crystal & space group & theory & minimum optical phonon frequency ω_min at the Γ point (imaginary modes negative) [cm^-1] \\
\hline
hexagonal Mn3Sn & P6_3/mmc, hexagonal & SevenNet-l3i5 (machine-learned potential) & 24.97 \\